Calculated properties

crystal & space group & system & theory & remark & result \\
\hline
Al3W & Pmm2 & neutral Al-site vacancy (VAl) (site 1 of 3), 32-atom cell & optB86b-vdW & - & density of states within about 0.4 eV of the Fermi level 0.385 states/eV per atom \\
BiGa2Ir4Nb4Sb & I-4 & - & r2SCAN+rVV10 & - & volume 19.1 Å³ per atom \\
ZrAuZn4 & P6/mmm & neutral Zn-on-Zr antisite, 36-atom cell & r²SCAN & - & mean outward shift of the defect site's first shell of neighbours -0.060 Å; largest shift of a host atom 0.088 Å \\
SbTeBr & P3m1 & sheet, 5 layers & r2SCAN+D3(BJ) & - & cleavage energy 0.43 J/m² \\
LiNiPO4 & Cmcm & Ge substituting for P, 1 in 6 & PBEsol & - & substitution energy 3.78 eV \\
MoNb6Sn & Pm-3 & neutral Nb on the Mo site (NbMo), 32-atom cell & BEEF-vdW & - & density of states within about 0.4 eV of the Fermi level 0.788 states/eV per atom \\
CaCuMg & Pbcm & (1 0 0)-oriented surface, 11.4 Å film & LDA & doubtful: it includes the strain energy of another functional's geometry & surface energy 0.73 J/m² \\
MgCo3Al2 & P4/mmm & - & HSE06 & doubtful: it includes the strain energy of another functional's geometry & formation energy -0.18 eV per atom \\